Relaxed structures from a DFT study of these cases:
- an N vacancy with added H near the interface of SiO2 on the polar faces of GaN
- an N vacancy near the interface of SiO2 on the polar faces of GaN

They can include metastable forms and reference structures, such as a clean host or a free molecule. Learned potentials proposed many of the starting structures, and made any amorphous part.

A periodic cell (Ga79H6N74O73Si33, charge +1), relaxed in r2SCAN:
265
Lattice="11.4786 0 0 -0.4415 11.4701 0 0.483 -0.349 25.1699" pbc="T T T"
N 2.263 8.852 0.427
N 8.423 7.208 0.507
N 4.554 11.113 0.585
N 9.342 4.188 0.69
N 6.214 4.887 0.739
N 3.186 5.738 0.703
N 0.081 6.484 0.702
N 5.375 8.014 0.674
N 1.845 0.462 0.834
N 0.97 3.474 0.838
N 10.67 9.564 0.813
N 7.683 10.353 0.825
N 10.275 1.193 0.896
N 7.158 1.928 0.884
N 4.067 2.729 0.957
Ga 10.217 7.738 1.247
Ga 4.033 9.349 1.206
Ga 3.678 0.885 1.329
Ga 7.978 5.437 1.264
Ga 1.842 7.064 1.255
Ga 7.159 8.551 1.319
Ga 0.987 10.092 1.311
Ga 6.719 0.115 1.365
Ga 8.936 2.436 1.424
Ga 2.721 4.003 1.429
Ga 11.083 4.744 1.353
Ga 4.958 6.206 1.362
Ga 0.525 1.709 1.489
Ga 5.839 3.188 1.511
Ga 9.415 10.89 1.478
N 1.851 7.043 3.238
N 10.208 7.773 3.235
N 4.044 9.314 3.207
N 6.706 0.119 3.326
N 3.636 0.889 3.312
N 11.102 4.725 3.312
N 8.016 5.495 3.255
N 4.938 6.255 3.304
N 7.145 8.534 3.27
N 0.978 10.066 3.272
N 0.541 1.68 3.41
N 8.907 2.439 3.378
N 5.823 3.191 3.426
N 2.719 3.98 3.364
N 9.375 10.842 3.401
Ga 1.87 0.374 3.944
Ga 3.166 5.774 3.943
Ga 0.075 6.522 3.898
Ga 8.466 7.262 3.928
Ga 5.366 8.048 3.907
Ga 2.303 8.807 3.922
Ga 10.697 9.536 3.935
Ga 7.59 10.316 3.95
Ga 4.498 11.076 3.94
Ga 10.244 1.167 4.001
Ga 7.144 1.897 3.988
Ga 4.037 2.676 3.982
Ga 0.952 3.477 3.991
Ga 9.335 4.24 3.955
Ga 6.268 4.996 3.966
N 1.852 0.372 5.896
N 10.238 1.153 5.947
N 7.125 1.906 5.927
N 4.03 2.684 5.935
N 0.945 3.461 5.93
N 9.331 4.239 5.915
N 6.251 4.997 5.918
N 3.17 5.763 5.896
N 0.075 6.515 5.876
N 8.463 7.273 5.899
N 5.373 8.042 5.882
N 2.3 8.804 5.888
N 10.7 9.544 5.891
N 7.586 10.318 5.905
N 4.496 11.077 5.908
Ga 6.705 0.118 6.546
Ga 3.606 0.883 6.535
Ga 0.546 1.656 6.532
Ga 8.893 2.438 6.507
Ga 5.81 3.205 6.53
Ga 2.709 3.987 6.535
Ga 11.105 4.739 6.543
Ga 1.839 7.025 6.529
Ga 10.232 7.781 6.544
Ga 7.133 8.546 6.538
Ga 0.973 10.07 6.55
Ga 9.366 10.809 6.521
Ga 8.003 5.501 6.562
Ga 4.928 6.267 6.557
Ga 4.058 9.3 6.557
N 8.87 2.434 8.439
N 6.713 0.122 8.51
N 3.602 0.887 8.492
N 0.557 1.638 8.489
N 5.8 3.211 8.483
N 2.685 3.995 8.479
N 11.098 4.717 8.513
N 7.98 5.496 8.542
N 4.924 6.263 8.53
N 1.834 7.019 8.476
N 10.216 7.788 8.514
N 7.135 8.553 8.509
N 4.07 9.296 8.539
N 0.983 10.074 8.513
N 9.38 10.8 8.466
Ga 10.219 1.154 8.988
Ga 4.009 2.71 9.042
Ga 7.117 1.928 9.105
Ga 0.954 3.416 9.122
Ga 9.312 4.193 9.068
Ga 0.075 6.532 9.143
Ga 8.454 7.288 9.112
Ga 2.275 8.777 9.135
Ga 7.628 10.33 9.136
Ga 4.497 11.109 9.106
Ga 1.862 0.37 9.192
Ga 6.201 4.969 9.196
Ga 3.147 5.758 9.179
Ga 5.405 8.018 9.188
Ga 10.713 9.553 9.206
N 10.175 1.2 10.869
N 3.956 2.747 10.935
N 9.299 4.191 11.043
O 8.233 7.234 11.032
N 7.087 1.937 11.061
N 0.886 3.36 11.149
N 3.164 5.743 11.11
N 0.08 6.494 11.068
N 2.304 8.754 11.087
N 7.699 10.341 11.095
N 4.493 11.124 11.107
N 1.909 0.402 11.246
N 6.173 4.936 11.221
N 5.419 8.044 11.218
N 10.796 9.599 11.152
Ga 11.081 4.728 11.377
Ga 4.045 9.318 11.474
Ga 7.969 5.439 11.634
Ga 9.512 10.907 11.616
Ga 6.754 0.14 11.678
Ga 3.7 1.027 11.686
Ga 0.397 1.528 11.678
Ga 8.871 2.387 11.655
Ga 5.684 3.1 11.696
Ga 2.675 3.969 11.778
Ga 1.823 6.966 11.834
Ga 4.867 6.252 11.91
Ga 7.172 8.64 11.883
Ga 1.063 10.047 11.884
Ga 10.376 7.837 12.302
O 10.982 0.375 13.154
O 4.893 2.079 13.205
H 2.629 3.893 13.306
O 6.676 -0.092 13.443
O 8.952 2.039 13.441
O 8.297 5.508 13.393
H 1.695 6.906 13.361
O 1.585 9.826 13.622
O 4.853 6.318 13.743
O 7.32 8.946 13.678
Si 9.849 0.95 14.224
Si 7.085 10.396 14.384
Si 9.108 5.461 14.709
O 8.539 11.124 14.71
Si 4.98 2.434 14.797
O 6.158 3.6 14.893
O 3.293 8.126 14.861
Si 2.458 9.52 14.923
O 10.073 4.225 14.951
O 3.591 10.686 15.018
Si 4.014 6.695 15.064
O 3.557 2.993 15.326
O 2.865 5.56 15.342
O 9.763 6.824 15.321
O 10.62 1.693 15.451
O 0.983 3.6 15.649
O 6.165 10.299 15.729
O 5.445 1.243 15.773
Si 10.921 3.209 15.926
Si 2.517 4.087 15.912
O 7.839 5.557 15.932
Si 4.791 11.116 16.019
Si 6.875 4.126 16.228
O 1.583 9.515 16.277
O 4.976 6.783 16.427
Si 8.78 7.063 16.569
O 8.295 8.576 16.704
O 7.927 3.069 16.801
O 10.574 9.939 16.881
O 5.775 4.488 17.323
O 10.388 3.372 17.467
O 2.651 4.149 17.5
Si 0.577 9.607 17.511
Si 9.11 9.75 17.541
O 4.333 10.828 17.539
O 8.18 11.05 17.739
Si 5.37 5.997 17.799
O 9.289 6.514 17.966
Si 8.899 3.155 18.12
O 0.548 8.182 18.308
O 1.021 10.805 18.525
O 6.745 6.509 18.554
O 4.149 5.885 18.831
Si 2.832 4.914 18.895
O 8.714 1.831 18.998
O 9.44 9.229 19.038
Si 4.957 -0.155 19.074
Si 8.088 0.339 19.098
O 8.395 4.392 19.052
Si 8.217 6 19.095
O 6.499 0.319 19.214
O 1.557 5.851 19.209
O 4.069 1.183 19.305
Si 1.034 7.33 19.61
O 3.048 3.712 19.928
Si 1.277 -0.08 20.039
O 4.104 10.054 20.032
O 1.685 1.481 20.198
Si 3.183 2.144 20.278
O 2.272 8.129 20.259
Si 9.527 10.116 20.406
O 8.217 11.058 20.418
O 8.622 6.645 20.496
O 10.778 11.131 20.459
O 11.264 7.092 20.64
Si 2.919 9.436 20.972
O 1.782 10.584 21.064
Si 9.831 7.359 21.337
O 9.604 8.953 21.503
O 3.943 2.215 21.692
O 5.331 0.043 22.318
O 3.249 8.964 22.494
Si 4.811 1.472 22.817
O 9.68 6.744 22.846
O 5.731 8.949 23.382
O 4.903 4.472 23.488
O 11.045 4.571 23.528
O 2.306 5.031 23.54
O 1.117 7.63 23.472
O 6.023 2.232 23.588
O 9.741 2.224 23.603
O 8.34 4.417 23.613
O 6.96 6.56 23.64
O 1.089 1.187 23.709
O 7.756 -0.254 23.785
O 4.254 6.906 23.782
O 8.318 8.631 23.796
Si 2.261 8.7 23.779
Ga 5.57 10.685 23.765
O 9.881 10.657 23.804
O 3.67 1.008 23.942
Ga 0.741 5.885 23.916
Si 8.512 7.046 23.939
O 1.584 10.188 23.861
Si 9.764 3.763 24.035
Ga 6.582 4.005 23.964
Ga 10.825 0.895 24.095
Si 3.753 5.377 24.075
Si 5.714 7.552 24.072
Si 2.271 0.267 24.244
Si 8.417 10.165 24.225
H 7.61 1.55 25.028
H 1.464 3.073 24.984
H 11.102 9.335 24.966
H 4.63 2.413 25.112

A periodic cell (Ga79H6N74O73Si33, charge -3), relaxed in r2SCAN:
265
Lattice="11.4786 0 0 -0.4415 11.4701 0 0.483 -0.349 25.1699" pbc="T T T"
N 2.304 8.906 0.407
N 8.467 7.264 0.475
N 4.605 11.171 0.573
N 9.386 4.24 0.661
N 6.258 4.939 0.71
N 3.23 5.788 0.688
N 0.122 6.534 0.69
N 5.419 8.071 0.657
N 1.898 0.524 0.826
N 1.021 3.53 0.821
N 10.719 9.629 0.792
N 7.73 10.412 0.793
N 10.323 1.251 0.871
N 7.207 1.983 0.859
N 4.121 2.785 0.939
Ga 10.264 7.799 1.24
Ga 4.082 9.407 1.21
Ga 3.733 0.945 1.343
Ga 8.024 5.492 1.255
Ga 1.887 7.116 1.252
Ga 7.207 8.609 1.311
Ga 1.036 10.152 1.314
Ga 6.771 0.173 1.372
Ga 8.983 2.493 1.423
Ga 2.772 4.055 1.434
Ga 11.127 4.793 1.351
Ga 5.007 6.26 1.36
Ga 0.571 1.769 1.489
Ga 5.893 3.246 1.51
Ga 9.459 10.951 1.472
N 8.072 5.559 3.223
N 1.915 7.109 3.209
N 10.265 7.843 3.205
N 7.203 8.602 3.242
N 4.108 9.379 3.188
N 6.767 0.186 3.312
N 3.699 0.956 3.302
N 11.155 4.783 3.288
N 5.001 6.317 3.284
N 1.042 10.137 3.252
N 0.595 1.747 3.392
N 8.962 2.506 3.356
N 5.888 3.254 3.409
N 2.78 4.043 3.353
N 9.425 10.918 3.377
Ga 0.136 6.585 3.886
Ga 8.52 7.326 3.928
Ga 5.433 8.11 3.925
Ga 2.367 8.873 3.921
Ga 10.753 9.614 3.927
Ga 1.93 0.45 3.954
Ga 10.298 1.241 4.018
Ga 7.208 1.964 4.013
Ga 4.107 2.745 4.001
Ga 1.008 3.543 4.003
Ga 9.385 4.306 3.968
Ga 6.332 5.061 3.984
Ga 3.231 5.841 3.95
Ga 7.648 10.377 3.969
Ga 4.563 11.141 3.957
N 0.156 6.584 5.821
N 10.771 9.649 5.846
N 1.923 0.465 5.883
N 10.301 1.247 5.938
N 7.201 1.978 5.931
N 4.112 2.76 5.929
N 1.011 3.537 5.919
N 9.386 4.315 5.896
N 6.327 5.066 5.907
N 3.247 5.839 5.876
N 8.53 7.346 5.857
N 5.454 8.108 5.869
N 2.378 8.879 5.857
N 7.654 10.386 5.894
N 4.572 11.149 5.896
Ga 2.782 4.065 6.543
Ga 11.155 4.823 6.545
Ga 1.909 7.1 6.53
Ga 10.305 7.865 6.504
Ga 1.053 10.15 6.535
Ga 9.425 10.902 6.539
Ga 6.785 0.187 6.59
Ga 3.685 0.957 6.552
Ga 0.607 1.738 6.569
Ga 8.959 2.528 6.569
Ga 5.896 3.284 6.583
Ga 8.075 5.596 6.621
Ga 5.01 6.335 6.592
Ga 7.222 8.607 6.604
Ga 4.143 9.364 6.579
N 10.348 7.909 8.383
N 9.446 10.919 8.45
N 6.793 0.194 8.517
N 3.689 0.967 8.482
N 0.625 1.74 8.51
N 8.942 2.528 8.483
N 5.887 3.281 8.512
N 2.762 4.079 8.456
N 11.14 4.821 8.469
N 8.049 5.597 8.54
N 5.01 6.315 8.526
N 1.923 7.099 8.45
N 7.231 8.613 8.52
N 4.158 9.364 8.517
N 1.094 10.179 8.464
Ga 10.274 1.249 9.07
Ga 4.084 2.795 9.061
Ga 1.001 3.574 9.117
Ga 0.127 6.632 9.091
Ga 2.366 8.861 9.139
Ga 10.796 9.662 9.098
Ga 4.586 11.17 9.131
Ga 1.953 0.456 9.188
Ga 7.197 1.984 9.19
Ga 9.355 4.323 9.179
Ga 3.235 5.845 9.19
Ga 7.71 10.366 9.239
Ga 6.313 5.056 9.282
Ga 5.521 8.067 9.266
Ga 8.607 7.396 9.398
N 3.985 2.795 10.934
N 10.286 1.329 10.967
N 0.072 6.666 10.992
N 10.888 9.754 11.011
N 7.143 1.969 11.138
N 0.937 3.576 11.067
N 9.292 4.314 11.09
N 3.156 5.824 11.097
N 2.362 8.872 11.074
N 7.813 10.473 11.115
N 4.563 11.173 11.094
N 5.409 8.015 11.186
N 1.973 0.496 11.26
N 6.152 4.944 11.281
Ga 0.549 1.76 11.468
Ga 10.125 7.984 11.501
Ga 4.168 9.339 11.46
Ga 11.063 4.905 11.632
Ga 6.86 0.102 11.738
Ga 3.791 1.073 11.715
Ga 5.719 3.126 11.705
Ga 9.545 10.977 11.664
Ga 8.922 2.519 11.779
Ga 2.711 4.066 11.759
Ga 1.814 7.083 11.797
Ga 4.883 6.328 11.929
Ga 1.085 10.116 11.855
Ga 7.891 5.53 12.002
Ga 8.023 7.892 12.642
O 4.843 2.003 13.198
O 10.767 -0.013 13.305
H 2.674 3.905 13.277
H 1.706 6.98 13.313
O 11.069 5.096 13.433
O 8.952 1.898 13.5
O 6.124 11.251 13.486
O 8.387 4.723 13.614
O 1.421 9.716 13.609
O 4.696 6.278 13.794
O 7.241 8.85 13.957
Si 9.757 0.763 14.314
Si 9.758 5.13 14.34
Si 6.95 10.325 14.502
Si 4.898 2.37 14.788
O 6.045 3.527 14.903
Si 2.314 9.438 14.893
O 3.441 10.618 14.934
O 3.125 8.038 14.982
O 8.315 11.114 14.964
Si 3.852 6.594 15.121
O 9.602 6.605 15.109
O 3.444 2.887 15.273
O 2.695 5.442 15.374
O 10.603 1.485 15.517
O 9.974 4.117 15.572
O 5.3 1.164 15.78
O 5.955 10.212 15.81
O 0.935 3.346 15.888
Si 2.434 3.95 15.945
O 7.364 5.689 16.021
Si 4.593 11.048 15.984
Si 10.868 2.942 16.163
Si 6.792 4.16 16.189
Si 8.573 6.762 16.333
O 1.454 9.523 16.26
O 4.735 6.656 16.545
O 8.24 8.344 16.61
O 7.85 3.106 16.816
O 10.447 9.843 16.877
O 5.635 4.324 17.33
O 2.738 4.002 17.52
Si 8.966 9.524 17.456
Si 0.454 9.573 17.483
O 4.015 10.775 17.481
O 10.336 2.898 17.728
O 8.02 10.818 17.722
Si 5.279 5.823 17.841
O 9.153 6.297 17.791
Si 8.76 2.992 18.159
O 0.508 8.17 18.328
O 0.89 10.789 18.495
O 6.629 6.328 18.657
Si 2.759 4.797 18.896
Si 4.729 -0.229 18.995
Si 7.883 0.133 19.029
O 8.375 1.662 18.984
O 4.102 5.71 18.96
Si 8.167 5.856 19.003
O 9.318 9.053 18.983
O 6.295 0.079 19.14
O 8.37 4.246 19.134
O 1.463 5.757 19.068
O 3.934 1.162 19.268
Si 0.988 7.223 19.551
Si 1.102 -0.212 20.034
O 2.763 3.612 19.985
O 3.849 10.039 20.008
Si 3.064 2.064 20.3
O 2.271 7.908 20.258
Si 9.376 9.994 20.306
O 1.622 1.289 20.36
O 8.629 6.547 20.394
O 8.02 10.862 20.364
O 10.566 11.093 20.351
O 11.253 6.995 20.623
Si 2.752 9.295 20.936
O 1.46 10.267 21.029
Si 9.791 7.277 21.25
O 9.568 8.872 21.436
O 3.948 2.2 21.645
O 5.345 0.057 22.314
O 3.207 8.931 22.456
Si 4.841 1.502 22.778
O 9.65 6.728 22.793
O 5.741 8.997 23.368
O 6.064 2.271 23.518
O 4.917 4.492 23.483
O 11.077 4.623 23.503
O 2.336 5.109 23.523
O 1.085 7.705 23.507
O 9.803 2.27 23.569
O 8.364 4.424 23.585
O 6.989 6.611 23.627
O 7.8 -0.21 23.745
O 1.139 1.24 23.697
O 4.301 6.941 23.767
Si 2.266 8.746 23.784
O 8.358 8.685 23.765
O 1.652 10.26 23.844
Ga 5.612 10.735 23.765
O 9.925 10.707 23.77
O 3.712 1.082 23.932
Ga 6.608 4.037 23.948
Ga 0.761 5.941 23.914
Si 8.543 7.1 23.913
Si 9.799 3.806 24.014
Ga 10.874 0.942 24.083
Si 3.786 5.423 24.07
Si 5.748 7.603 24.065
Si 2.323 0.334 24.247
Si 8.463 10.218 24.2
H 11.152 9.397 24.946
H 7.662 1.602 25.004
H 1.517 3.128 24.968
H 4.67 2.463 25.094

A periodic cell (Ga79H7N74O73Si33, charge +4), relaxed in r2SCAN:
266
Lattice="11.4786 0 0 -0.4415 11.4701 0 0.483 -0.349 25.1699" pbc="T T T"
H 4.148 2.698 0.005
N 8.431 7.202 0.474
N 2.332 8.759 0.569
N 9.378 4.172 0.706
N 5.378 7.994 0.704
N 4.569 11.103 0.662
N 1.894 0.385 0.803
N 6.238 4.878 0.776
N 3.205 5.707 0.752
N 0.113 6.454 0.764
N 10.714 9.535 0.807
N 10.315 1.158 0.878
N 7.192 1.911 0.911
N 1.005 3.427 0.851
N 7.696 10.331 0.852
N 4.099 2.692 1.023
Ga 10.239 7.713 1.246
Ga 8.011 5.426 1.259
Ga 1.868 7.038 1.343
Ga 7.175 8.525 1.325
Ga 4.044 9.329 1.286
Ga 1.053 10.012 1.307
Ga 6.741 0.102 1.4
Ga 3.692 0.852 1.397
Ga 8.981 2.408 1.416
Ga 11.118 4.705 1.375
Ga 4.978 6.184 1.4
Ga 0.578 1.639 1.46
Ga 5.874 3.169 1.533
Ga 2.75 3.964 1.466
Ga 9.45 10.857 1.464
N 11.129 4.688 3.345
N 8.042 5.472 3.276
N 4.956 6.23 3.349
N 1.87 7.003 3.325
N 10.228 7.745 3.261
N 7.163 8.505 3.296
N 4.073 9.29 3.29
N 1 10.033 3.3
N 6.729 0.098 3.37
N 3.65 0.859 3.375
N 0.571 1.641 3.408
N 8.937 2.408 3.391
N 2.743 3.951 3.409
N 9.4 10.813 3.409
N 5.85 3.167 3.461
Ga 0.091 6.485 3.921
Ga 8.486 7.236 3.936
Ga 5.388 8.02 3.941
Ga 10.721 9.511 3.939
Ga 1.883 0.335 3.969
Ga 10.272 1.137 3.999
Ga 7.175 1.877 4.007
Ga 4.064 2.651 4.009
Ga 0.974 3.433 4.004
Ga 9.357 4.207 3.958
Ga 6.293 4.971 3.978
Ga 3.188 5.739 3.987
Ga 2.318 8.78 3.957
Ga 7.617 10.292 3.953
Ga 4.523 11.053 3.981
N 1.864 0.337 5.942
N 9.348 4.207 5.945
N 0.09 6.477 5.928
N 8.477 7.246 5.944
N 5.384 8.011 5.939
N 2.304 8.776 5.949
N 10.713 9.517 5.925
N 7.605 10.296 5.935
N 10.255 1.124 5.976
N 7.145 1.885 5.967
N 4.051 2.66 5.981
N 0.962 3.426 5.965
N 6.271 4.971 5.953
N 3.189 5.734 5.955
N 4.511 11.053 5.964
Ga 0.562 1.625 6.55
Ga 8.912 2.41 6.526
Ga 10.254 7.753 6.535
Ga 7.143 8.528 6.534
Ga 9.383 10.785 6.528
Ga 6.721 0.098 6.556
Ga 3.617 0.861 6.556
Ga 5.829 3.183 6.552
Ga 2.724 3.956 6.559
Ga 11.118 4.696 6.555
Ga 8.021 5.463 6.561
Ga 4.947 6.23 6.584
Ga 1.855 6.993 6.557
Ga 4.062 9.275 6.578
Ga 0.98 10.042 6.58
N 6.721 0.1 8.546
N 3.606 0.868 8.531
N 0.57 1.609 8.528
N 8.885 2.412 8.486
N 5.82 3.204 8.534
N 2.695 3.973 8.521
N 1.841 6.984 8.539
N 7.136 8.538 8.546
N 9.391 10.771 8.516
N 11.103 4.673 8.568
N 8 5.468 8.59
N 4.943 6.222 8.592
N 10.236 7.752 8.557
N 4.053 9.269 8.591
N 0.967 10.043 8.594
Ga 10.237 1.134 9.003
Ga 8.455 7.262 9.02
Ga 7.124 1.908 9.117
Ga 4.026 2.691 9.063
Ga 0.974 3.382 9.139
Ga 9.319 4.164 9.117
Ga 0.088 6.469 9.123
Ga 7.63 10.321 9.138
Ga 4.497 11.09 9.115
Ga 1.875 0.347 9.22
Ga 6.24 4.95 9.243
Ga 3.162 5.724 9.215
Ga 5.392 7.994 9.166
Ga 2.264 8.745 9.183
Ga 10.7 9.517 9.204
N 10.196 1.155 10.896
N 3.979 2.743 10.96
N 7.088 1.917 11.087
N 9.293 4.163 11.149
N 0.029 6.43 11.112
O 8.38 7.313 11.08
N 7.698 10.339 11.144
N 4.485 11.098 11.122
N 0.913 3.329 11.195
N 3.16 5.736 11.171
N 5.413 8.021 11.22
N 2.277 8.722 11.173
N 1.896 0.342 11.296
N 10.706 9.433 11.319
N 6.268 4.961 11.38
Ga 11.087 4.631 11.472
Ga 4.03 9.306 11.472
Ga 6.718 0.141 11.68
Ga 3.702 1.01 11.735
Ga 0.419 1.502 11.698
Ga 8.867 2.332 11.674
Ga 5.703 3.078 11.744
Ga 9.499 10.896 11.676
Ga 2.704 3.938 11.818
Ga 8.073 5.46 11.816
Ga 10.202 7.623 11.763
Ga 7.102 8.668 11.77
Ga 1.821 6.942 11.909
Ga 4.872 6.24 11.95
Ga 1.043 10.005 11.986
O 10.952 0.307 13.179
O 4.84 1.884 13.166
O 9.276 6.293 13.184
H 2.686 3.859 13.341
H 1.51 6.838 13.409
O 6.252 11.239 13.431
O 8.889 1.951 13.452
O 4.945 6.524 13.759
O 7.349 8.876 13.756
O 1.404 9.847 13.759
Si 9.858 0.945 14.245
H 7.025 8.135 14.297
Si 7.093 10.454 14.501
O 6.178 3.485 14.604
Si 4.999 2.34 14.732
O 10.256 4.309 14.708
Si 9.451 5.706 14.733
O 3.109 8.091 14.814
O 8.559 11.096 14.773
O 3.634 10.631 14.943
Si 2.42 9.545 14.954
Si 4.001 6.763 15.056
O 3.61 2.917 15.304
O 7.929 5.429 15.257
O 2.986 5.506 15.278
O 10.641 1.751 15.397
O 1.055 3.585 15.56
O 10.323 6.794 15.588
O 5.534 1.179 15.704
Si 10.967 3.29 15.803
Si 6.992 4.189 15.828
O 6.152 10.213 15.776
Si 2.586 4.044 15.859
Si 4.772 11.09 16.011
O 4.931 7.028 16.381
O 1.7 9.649 16.408
O 7.939 3.125 16.576
O 9.053 8.738 16.714
O 10.743 10.588 16.823
O 5.875 4.693 16.869
Si 10.102 7.54 17.013
O 10.361 3.517 17.304
O 2.66 4.112 17.445
Si 0.582 9.922 17.493
Si 9.323 10.142 17.503
O 4.252 10.891 17.501
Si 5.444 6.08 17.608
O 8.103 11.151 17.657
O 0.088 8.136 17.829
Si 8.852 3.253 17.929
O 9.495 6.502 18.027
O 6.79 6.612 18.36
O 4.228 5.84 18.649
O 0.995 10.814 18.746
O 8.673 1.939 18.831
Si 2.861 4.958 18.788
O 8.312 4.466 18.857
Si 8.213 6.074 18.943
Si 4.899 -0.067 19.036
Si 8.036 0.465 19.03
O 1.556 5.961 18.973
O 9.771 9.672 18.985
O 6.452 0.381 19.152
O 4.036 1.288 19.255
Si 0.851 7.35 19.369
O 1.962 8.435 19.71
O 2.99 3.823 19.906
O 4.021 10.12 19.938
O 8.658 -0.246 20.345
Si 1.281 0.013 20.268
O 1.739 1.554 20.335
Si 3.217 2.26 20.287
O 8.505 6.718 20.384
O 11.123 7.188 20.426
Si 9.554 10.336 20.463
O 11.231 -0.146 20.753
Si 2.818 9.405 20.774
Si 9.696 7.434 21.231
O 1.793 10.586 21.193
O 9.475 9.029 21.387
O 4.073 2.355 21.639
O 3.178 8.518 22.052
O 5.292 0.111 22.381
O 9.587 6.817 22.735
Si 4.826 1.577 22.83
O 4.97 4.684 23.502
O 11.025 4.687 23.535
O 5.482 8.984 23.454
O 1.134 0.728 23.58
O 9.895 2.25 23.599
O 6.034 2.334 23.606
O 2.304 4.969 23.594
O 6.877 6.58 23.63
O 1.249 7.639 23.561
O 8.377 4.455 23.656
Si 2.642 8.453 23.655
O 7.698 -0.261 23.835
O 8.175 8.63 23.789
O 2.459 10.094 23.813
O 9.819 10.616 23.788
Ga 5.497 10.738 23.835
O 3.64 1.229 23.942
O 4.064 7.03 23.865
Si 8.459 7.045 23.899
Si 9.813 3.785 24.046
Ga 6.604 4.071 23.989
Ga 0.782 5.913 23.976
Ga 10.88 0.825 24.068
Si 3.721 5.388 24.139
Si 5.657 7.581 24.116
Si 2.468 0.133 24.198
Si 8.364 10.153 24.245
H 1.535 3.079 24.997
H 11.147 9.277 24.956
H 7.625 1.532 25.055
